First-principles data

CuLuO2 (P63/mmc); HSEsol; calculated energy band gap: 3.91 eV
Cu2LaO4Y (P-3m1); GAM (remark: without LO-TO splitting); highest-frequency Γ mode without LO–TO splitting: 651 cm^-1
Ca2CdTe3 (Immm), keeping the Ca2MgTe3 lattice; DFT (r2SCAN); average electron effective mass: 0.77 mₑ
LuAgS2 (I41md); hybrid DFT (HSE06); average electron effective mass: 0.27 mₑ
AsCa4N2PZn2 (Pm); MACE-MPA-0+D3(BJ) (machine-learned potential); bulk modulus K: 71 GPa
Fe8Zn (I4/mmm); DFT (r2SCAN); cell parameter a: 8.535 Å; lattice parameter c: 2.939 Å; mass density: 7.945 g/cm3; mean nearest-neighbour distance: 2.470 Å
Au2Ge2Sc3Zn2 (Cm); DFT (PBEsol); θD from elastic constants: 302.7 K
Ga4Ti3 (Immm); DFT (r2SCAN); mean atomic volume: 15.7 A^3/atom
CuFe2Zr3 (Cmmm), +2% equibiaxial strain in (001); EAM (force field); mean atomic volume: 16.0 A^3/atom
CoCl3 (R-3); vdW-DF2; isotropic shear modulus μ (Hill approximation): 13.46 GPa; Young's modulus (Voigt–Reuss–Hill average): 34.47 GPa; elastic modulus C11: 79.47 GPa; elastic modulus C12: 22.09 GPa; elastic modulus C13: 8.61 GPa
CoCuF6Rh (P312); AM05+U; net spin moment: 0.33 Bohr magnetons per atom
Ba2MnO2SSeZn (P3m1), NM calculation; DFT (PBEsol); calculated energy band gap: 0.00 eV